| Formula | Space group | System | Theory | Result |
|---|---|---|---|---|
| HfTiZr2S2Se6 | No. 6 | 1 + 1 superlattice | rev-vdW-DF2 | E_f -1.38 eV atom⁻¹ |
| CaMnO2 | No. 47 | 3 + 3 superlattice | r2SCAN | net magnetization 1.25 μB per atom |
| FrCsPtH2 | No. 129 | 4 + 4 superlattice | HSE06 | E_f -0.33 eV atom⁻¹ |
| ZrWSe4 | R3m | 1 + 1 superlattice | rVV10 | mean atomic volume 23.4 Å³ per atom |